DFT results

According to HSE, KY₂NbO₆ (space group C2/m) (remark: doubtful: it includes the strain energy of another functional's geometry) has a formation energy from the elements of -3.21 eV atom⁻¹. According to r²SCAN, ordered Mg₀.₄Zn₀.₂Cd₀.₄O (space group Imm2) has a formation energy from the elements of -1.91 eV atom⁻¹.